First-principles data

1. polar orthorhombic (Pca21) ZrO2 with uncompensated vacancies on 3.12% of the O sites, clamped to the polar phase's (001) plane at +2% biaxial strain, in its own lowest orientation, Zr32O62 cell: HSE06 on r²SCAN+rVV10 geometries (remark: not checked against measurements) highest filled level relative to the polar Pca21 film's (aligned at the anions) 0.00 eV, lowest empty level relative to the polar Pca21 film's (aligned at the anions) 0.01 eV